First-principles data

A surface Ru atom (bonded to 9 Ru, and to Cl of the adsorbate; 1.2 Å below the adsorbate-free surface's top heavy atom) beside intact adsorbed SiCl4 on (0001) face of ruthenium with 25% of its hcp hollows filled by oxygen in a 2×2 superstructure (surface concentration Γ = 0.99 nm⁻²) was studied in PBEsol ΔSCF on r²SCAN+rVV10 geometries (remark: its lab check passed, but had no case like this; at best metastable, as a reacted form is lower), where its Ru 3d5/2 core-level binding energy relative to EF (calibrated against one experimental peak) equals 279.63 eV and its Ru 3d5/2 CLS relative to the substrate component equals -0.36 eV.